compound	symmetry	case	theory	result
Cd2OTe	I-42d	(110) surface, 4.1 Å film	HSE06	E$_{vac}$ − E$_{CBM}$ 3.45 eV
Cd$_2$HgO$_3$	R-3m	substitutional Au on the Cd site (AuCd), 1 in every 8 substituted	N12	substitutional energy 2.92 eV